With r2SCAN meta-GGA, we obtain for monoclinic Y2Co2Al (C2/c) a field gradient Vzz (Y) of 7.18 ×10²¹ V/m², a field gradient's asymmetry (Y) of 0.75, a field gradient Vzz (Co) of 0.93 ×10²¹ V/m², a field gradient's asymmetry (Co) of 0.74, a quadrupole coupling size (Co) of 9.49 MHz and a highest NQR line (Co) of 1.92 MHz.
Calculations on monoclinic Y6BiAs3Se2 (C2/m) with r2SCAN+rVV10 yield a field gradient Vzz (Bi) of 3.83 ×10²¹ V/m², a field gradient's asymmetry (Bi) of 0.39, a quadrupole coupling size (Bi) of 39.1 MHz, a highest NQR line (Bi) of 6.43 MHz, a field gradient Vzz (Se) of -1.32 ×10²¹ V/m² and a field gradient's asymmetry (Se) of 0.12.
With r2SCAN+rVV10, we obtain for triclinic C10H10BCl3CuF4N2S2 (P-1) a field gradient Vzz (Cu) of -12.5 ×10²¹ V/m², a field gradient's asymmetry (Cu) of 0.14, a quadrupole coupling size (Cu) of 66.3 MHz, a highest NQR line (Cu) of 33.3 MHz, a field gradient Vzz (B) of 0.27 ×10²¹ V/m² and a field gradient's asymmetry (B) of 0.48.
With r2SCAN meta-GGA, we obtain for tetragonal Ba2RhGa7 (P-4m2) a field gradient Vzz (Ba) of -1.17 ×10²¹ V/m², a field gradient's asymmetry (Ba) of 0.27, a quadrupole coupling size (Ba) of 6.69 MHz, a highest NQR line (Ba) of 3.39 MHz, a field gradient Vzz (Rh) of 6.07 ×10²¹ V/m² and a field gradient's asymmetry (Rh) of 0.00.
Calculations on ScPdCu (I4mm) with r2SCAN meta-GGA yield a field gradient Vzz (Sc) of 0.26 ×10²¹ V/m², a field gradient's asymmetry (Sc) of 0.00, a quadrupole coupling size (Sc) of 1.40 MHz, a highest NQR line (Sc) of 0.301 MHz, a field gradient Vzz (Pd) of -4.13 ×10²¹ V/m² and a field gradient's asymmetry (Pd) of 0.00.
With r2SCAN+U, we obtain for NpBr3 (P63/m) a field gradient Vzz (Br) of -10.4 ×10²¹ V/m², a field gradient's asymmetry (Br) of 0.51, a quadrupole coupling size (Br) of 77.8 MHz and a highest NQR line (Br) of 40.6 MHz.
Calculations on orthorhombic SrAg2AlSe4 (I222) with r2SCAN+rVV10 yield a field gradient Vzz (Al) of 0.55 ×10²¹ V/m², a field gradient's asymmetry (Al) of 0.60, a quadrupole coupling size (Al) of 1.93 MHz, a highest NQR line (Al) of 0.547 MHz, a field gradient Vzz (Se) of -19.3 ×10²¹ V/m² and a field gradient's asymmetry (Se) of 0.80.
Calculations on trigonal BaScHO2 (P3221) with r2SCAN meta-GGA yield a field gradient Vzz (H) of 0.35 ×10²¹ V/m², a field gradient's asymmetry (H) of 0.05, a quadrupole coupling size (H) of 0.024 MHz and a highest NQR line (H) of 0.018 MHz.